Calculated properties

We ran r2SCAN meta-GGA on rhombohedral Ba3LaHf2Zr2O12 [R-3, no. 148] and found that its magnetic moment is 0.00 Bohr magnetons per atom. When cubic Zr2AgZn [Fm-3m, no. 225] is calculated with r2SCAN meta-GGA, the magnetic moment is 0.00 Bohr magnetons per atom.